{"formula": "CrTi₂Te₄", "case": "thin (110)-oriented layer, ~7 Å thick, indexed on the ordered crystal's axes, outermost Te replaced by Se", "xc": "HSE06", "remark": "doubtful", "magnetic moment [μB per atom]": 0.6}
{"formula": "VHf₂S₆", "sg": "P3̄1m", "xc": "rVV10", "magnetic moment [μB per atom]": 0.1}
{"formula": "CoNi₄", "sg": "I4/m", "case": "(001) facet, 5.2 Å thin film", "xc": "r2SCAN", "magnetic moment [μB per atom]": 1.0}
{"formula": "MnPt₂Ni₉", "case": "thin (0001)-oriented layer, around 12 Å thick, {111} surface in the parent cubic setting, substitutional Pd on the outermost Ni sites", "xc": "HISS", "magnetic moment [μB per atom]": 0.9}
{"formula": "U₂RuC₂", "sg": "I4/mmm", "case": "(001) facet, 18.5 Å thin film", "xc": "PBEsol", "magnetic moment [μB per atom]": 0.2}
{"formula": "WCo₂Pt", "sg": "I4̄m2", "case": "(100) facet, 7.3 Å thin film", "xc": "HSE06", "magnetic moment [μB per atom]": 0.9}
{"formula": "BaAuNiF6", "sg": "C2", "xc": "MVS", "magnetic moment [μB per atom]": 0.1}
{"formula": "Ti₆In₂N", "case": "thin (111)-oriented layer, ~10 Å thick, indexed on the ordered crystal's axes, outermost In replaced by Sc", "xc": "PBEsol", "magnetic moment [μB per atom]": 0.2}
{"formula": "NiPtO₃", "sg": "R3̄", "case": "(112̄0) facet, 10.3 Å thin film", "xc": "AM05", "remark": "not the ground state", "magnetic moment [μB per atom]": 0.3}
{"formula": "PuIn", "sg": "P4/mmm", "case": "(110) facet, 6.6 Å thin film", "xc": "r2SCAN", "magnetic moment [μB per atom]": 2.9}
{"formula": "Fe₅Pt₄Pd", "sg": "P2/m", "case": "(110) facet, 9.2 Å thin film", "xc": "vdW-DF", "magnetic moment [μB per atom]": 1.7}
{"formula": "PbMn2I6", "sg": "C2/m", "case": "sheet, 2 layers", "xc": "LDA", "magnetic moment [μB per atom]": 1.1}
{"formula": "MoRu₆", "case": "thin (001)-oriented layer, around 12 Å thick, {210} surface in the parent cubic setting, substitutional Fe on the outermost Ru sites", "xc": "N12", "magnetic moment [μB per atom]": 0.3}
{"formula": "Ru₂Co₅", "sg": "R3̄m", "xc": "r2SCAN+rVV10", "magnetic moment [μB per atom]": 1.4}
{"formula": "RuFeIrSi", "sg": "F4̄3m", "xc": "r2SCAN+rVV10", "magnetic moment [μB per atom]": 1.1}
{"formula": "Co₃NiO₈", "sg": "R3̄m", "case": "two-dimensional crystal, 2L", "xc": "HSE06", "magnetic moment [μB per atom]": 0.2}